Within hybrid DFT (HSE06), the (10-10) surface plane of AuIn [P63/mmc] (7.4 Å thick film) (remark: doubtful: it includes the strain energy of another functional's geometry) is found to have a γ_surf of 0.63 J/m2.

The (11-20) surface plane of Ga2Al2NP3 [R3m] (9.2 Å thick film) was studied in mBEEF (remark: doubtful: it includes the strain energy of another functional's geometry), where its γ_surf equals 0.44 J/m2.